DFT results

Compound, Symmetry, Case, Method, Remark, Result
GaAl4P3As2, #44, +1% isotropic strain within the (001) plane, GFN1-xTB (tight binding), -, volume per atom 21.9 Å^3/atom
SrBaHf2O6, P4/mmm, -, DFT-PBEsol, -, volume per atom 14.1 Å^3/atom
Ba2FeMoSe6, I4/m, -, DFT-PBEsol, doubtful, ΔHf -0.91 eV atom⁻¹
BiPd, #221, -, DFT-PBEsol, -, density of states N(E) averaged over approximately EF ± 0.2 eV 0.395 states/eV per atom; Fermi-surface average of vF 10.11 10⁵ m/s